Calculated properties

With optB86b-vdW, we obtain for a neutral Te vacancy (site 2 of 3) in Mo4S4SeTe3 [P3m1] (36-atom cell) a computed E$_{LUMO}$ − E$_{HOMO}$ of 0.000 eV.

Calculations on silicon (Si) [R$\bar{3}$m] ((111) biaxial strain, ε$_{∥}$ = -2%) with GFN1-xTB (tight binding) yield a computed E$_{LUMO}$ − E$_{HOMO}$ of 0.000 eV.

Calculations on the Bi$_\text{Te}$ defect (site 1 of 4) in hexagonal GST-147 [P$\bar{3}$m1] (1 in every 28 substituted) with vdW-DF2 yield a computed E$_{LUMO}$ − E$_{HOMO}$ of 0.000 eV.

Calculations on the neutral Se$_\text{Te}$ defect in In$_{2}$TeSe [R3m] (28 atoms per supercell) with PBE+D3(BJ) yield a computed E$_{LUMO}$ − E$_{HOMO}$ of 0.095 eV and a computed largest energy gap near the Fermi level of 0.281 eV.

Calculations on the Ge$_\text{In}$ defect (next to 2 As and 2 P) in In$_{2}$Ga$_{4}$PAs$_{5}$ [Pm] (1 in every 4 substituted) with r2SCAN meta-GGA yield a computed E$_{LUMO}$ − E$_{HOMO}$ of 0.000 eV.

Calculations on PtPdTe$_{4}$ [P2$_{1}$/c] with DFT (PBEsol) yield a computed E$_{LUMO}$ − E$_{HOMO}$ of 0.000 eV.

Calculations on the neutral V$_\text{W}$ defect in a sheet of tungsten disulfide (WS$_{2}$) (in-plane strain ε$_{xx}$ = ε$_{yy}$ = +1.2%, 36 atoms per cell) with HSEsol yield a computed E$_{LUMO}$ − E$_{HOMO}$ of 0.748 eV.

With DFT (PBE), we obtain for niobium phosphide (NbP) [I4$_{1}$md] ((001) biaxial strain, ε$_{∥}$ = -2%) a computed E$_{LUMO}$ − E$_{HOMO}$ of 0.000 eV.

With r2SCAN meta-GGA, we obtain for the Ga$_\text{Pb}$ defect in rubidium hexachloroplumbate (Rb$_{2}$PbCl$_{6}$) [Fm$\bar{3}$m] (1 in every 4 substituted) (remark: doubtful: the cell's symmetry or starting geometry may have kept it from a lower structure) a computed E$_{LUMO}$ − E$_{HOMO}$ of 0.000 eV.

Calculations on P substituting for O (next to 1 Cd and 3 Zn) in CdZnO2 [R3m] (25% P) with DFT (PBE) yield a computed E$_{LUMO}$ − E$_{HOMO}$ of 0.000 eV.

With DFT (PBE), we obtain for the neutral Al$_\text{i}$ defect in Ga$_{2}$Al$_{2}$P$_{3}$Sb [R3m] (32 atoms per supercell) a computed E$_{LUMO}$ − E$_{HOMO}$ of 0.000 eV.

Calculations on the Ga$_\text{Mg}$ defect (7-fold site) in magnesium antimonide (Mg$_{3}$Sb$_{2}$) [P$\bar{3}$m1] (1 in every 27 substituted) with DFT (PBEsol) yield a computed E$_{LUMO}$ − E$_{HOMO}$ of 0.000 eV.

With DFT (PBE), we obtain for Zn substituting for Ga in InGaAsSb [Pmm2] (1 in 8) a computed E$_{LUMO}$ − E$_{HOMO}$ of 0.000 eV.

Calculations on the Sn$_\text{As}$ defect in anti-K2NiF4-type Ca$_{4}$As$_{2}$O (dopant: Sn, 10%) with PBE0 yield a computed E$_{LUMO}$ − E$_{HOMO}$ of 1.094 eV, a M$_{tot}$ per cell of 1 μB and a largest local spin magnetic moment μ$_{spin}$ of 0.287 μB.

Calculations on the neutral V$_\text{S}$ defect (site 4 of 5) in Mo$_{4}$S$_{5}$Te$_{3}$ [P3m1] (36 atoms per supercell) with DFT-LDA yield a computed E$_{LUMO}$ − E$_{HOMO}$ of 0.000 eV.

Calculations on Ba$_{2}$SrPbO [P4/mmm] ((001) biaxial strain, ε$_{∥}$ = +3.6%) with RPBE yield a computed E$_{LUMO}$ − E$_{HOMO}$ of 0.000 eV.

With HSE06 hybrid DFT, we obtain for the Sb$_\text{S}$ defect (next to 3 Hg and 1 Zn) in MgHgZn$_{2}$S$_{4}$ [P3m1] (1 in every 16 substituted) a computed E$_{LUMO}$ − E$_{HOMO}$ of 0.000 eV.

With B3LYP, we obtain for V substituting for Ti in SrTiO3 [R3m] (25% V) a computed E$_{LUMO}$ − E$_{HOMO}$ of 0.000 eV.

With PBEsol+D3, we obtain for the neutral Sb$_\text{Ga}$ defect (site 2 of 2) in Al$_{2}$InGa$_{3}$Sb$_{6}$ [Cm] (36 atoms per supercell) a computed E$_{LUMO}$ − E$_{HOMO}$ of 0.000 eV.

With PBE+D4, we obtain for the neutral S$_\text{Se}$ defect in Cd$_{2}$SSe [P4/mmm] (32 atoms per supercell) a computed E$_{LUMO}$ − E$_{HOMO}$ of 0.000 eV.

With DFT (PBEsol), we obtain for a neutral Sn-on-Se antisite (next to 4 Pb and 2 Sn) in SnPb3Se4 [Pm-3m] (32-atom cell) a computed E$_{LUMO}$ − E$_{HOMO}$ of 0.000 eV.

Calculations on the P$_\text{Te}$ defect in Bi$_{2}$TeI [R$\bar{3}$m] (1 in every 8 substituted) with PBE+D3(BJ) yield a computed E$_{LUMO}$ − E$_{HOMO}$ of 0.000 eV.

With DFT (PBE), we obtain for the As$_\text{Si}$ defect (site 2 of 4) in Ge$_{3}$Si$_{7}$ [Imm2] (dopant: As, 7.14%) a computed E$_{LUMO}$ − E$_{HOMO}$ of 0.000 eV.

With DFT-LDA, we obtain for the B$_\text{Si}$ defect in Ge$_{2}$Si [P2$_{1}$/m] (1 in every 8 substituted) a computed E$_{LUMO}$ − E$_{HOMO}$ of 0.000 eV.